Calculated properties

crystal, symmetry, case, theory, result
YMg₃Ru, P2₁/m, -, r²SCAN, imaginary part of the interband dielectric function at 0.5 eV 84; imaginary part of the interband dielectric function at 0.75 eV 69; imaginary part of the interband dielectric function at 1 eV 44; imaginary part of the interband dielectric function at 1.25 eV 29; imaginary part of the interband dielectric function at 1.5 eV 22; imaginary part of the interband dielectric function at 2 eV 16
LaCuSnSe2S, Cmcm, 119Sn Mössbauer spectrum, r²SCAN, Sn Mössbauer isomer shift with respect to CaSnO₃ or SnO₂ 3.97 mm/s; Mössbauer quadrupole splitting of tin 0.36 mm/s; electric field gradient V_zz at Sn -4.08 ×10²¹ V/m²; electric field gradient asymmetry η at the tin nucleus 0.64
NaCd2GaS4, I-42m, -, r2SCAN shifted to the HSE06 gap, photon energy at which the direct absorption coefficient reaches 1 μm⁻¹ 2.88 eV; theoretical onset energy in excess of the band gap E_g 0.12 eV; photon energy at which the direct absorption coefficient reaches 10 μm⁻¹ 3.92 eV; α at 589 nm (direct transitions only) 0.00 per μm; theoretical maximum power conversion efficiency of a 0.5 μm thick solar cell from direct absorption 6.1 %
Zr₃TiN, Pm-3m, -, r²SCAN, plasma frequency 3.02 eV; r.m.s. Fermi speed 3.37 ×10⁵ m/s; ρ·λ 18.6 ×10⁻¹⁶ Ω m²